Simulation summary

## unsupported (110) nanosheet comprising 6 cationic layers of t-ZrO2 (P42/nmc), indexed on a 3.6 × 3.6 × 5.2 Å cell, with 4 H2O taken up on each face per 26 Å² cell
HSE06 on r²SCAN+rVV10 geometries results
remark: the same calculation in r2SCAN+rVV10 missed its lab check
surface energy (mean of both faces, relative to the crystal and free H2O at 0 K): -0.77 J/m2
energy change from the bare film (per H2O taken up, negative if favorable): -1.054 eV

## free-standing Hf0.5Zr0.5O2 slab (parent phase: polar orthorhombic Pca21, orientation: (110), cation layers: 8), polar axis c, Hf and Zr in alternate planes, with 2 × (O replaced by 2 F) on each face per 37 Å² cell
r²SCAN+rVV10 results
remark: not checked against measurements
surface energy (mean of both faces, relative to the crystal and free HF and H2O at 0 K): -0.35 J/m2
energy relative to the bulk monoclinic (P21/c) phase and free HF and H2O at 0 K: -60.2 meV per cation
energy of the crystal that it was cut from relative to the bulk monoclinic (P21/c) phase: 39.3 meV per cation
energy change from the bare film (per O replaced by 2 F, taking up HF and giving off H2O, negative if favorable): -2.653 eV
magnitude of the difference between its faces' vacuum levels: 0.00 eV
change in ionisation energy from the bare film (from the bulk band edge, mean of both faces): 3.49 eV

## zirconium trialuminide (001) in I4/mmm, outer planes as cut: Zr/Al/Al2/Al at depths of 0.0/0.1/2.3/4.4 Å, axes: 4.0 × 4.0 × 17.3 Å
RPBE//rev-vdW-DF2 results
remark: not checked against measurements
surface energy (at mid-range chemical potentials): 2.00 J/m2

## freestanding (100)-oriented film of θ-phase Al2O3 (C2/m, 6 cation layers thick), indexed on a 11.8 × 2.9 × 5.6 Å cell, 2×1 cell, with 2 × (O replaced by NH) on each face per 33 Å² cell
PBEsol on r²SCAN+rVV10 geometries results
remark: not checked against measurements
surface energy (mean of both faces, relative to the crystal and free NH3 and H2O at 0 K): 1.70 J/m2
energy relative to the bulk α (corundum, R-3c) phase and free NH3 and H2O at 0 K: 383.0 meV per cation
energy of the crystal that it was cut from relative to the bulk α (corundum, R-3c) phase: 94.7 meV per cation
energy change from the bare film (per O replaced by NH, taking up NH3 and giving off H2O, negative if favorable): 0.987 eV